First-principles data

When tetragonal BaTiO3 [P4mm, no. 99] is calculated with GW (G0W0@PBE), the computed direct band gap is 3.902 eV. Experimentally, it has a smallest direct gap of 3.13 eV (tetragonal, single crystal, 298 K, from k^2 extrapolation, optical absorption edge).

When HfZrO4 [Pc] (-4.5% biaxial strain in the (001) plane) is calculated with BLYP, the computed direct band gap is 3.846 eV.

When In2GaAlP4 [P-4m2, no. 115] is calculated with GW (G0W0@PBE), the computed direct band gap is 1.970 eV.

When Ge5Si7 [P3m1, no. 156] (-0.5% (10-10) biaxial strain) is calculated with HSE06, the computed direct band gap is 0.942 eV.

We ran HSE06@PBE on MgGeO2 [P4mm, no. 99] (pressurized to 1.5 GPa) and found that its computed direct band gap is 2.472 eV.

We ran PBE0@PBE on La3AlO6 [P3m1] and found that its computed direct band gap is 5.028 eV.

When CsScCl4 [P4_2/nmc, no. 137] (+1% (001) biaxial strain) is calculated with rev-vdW-DF2, the computed direct band gap is 4.580 eV.

When CsBiMo2O8 [P-3m1, no. 164] is calculated with PBEsol, the computed direct band gap is 3.546 eV.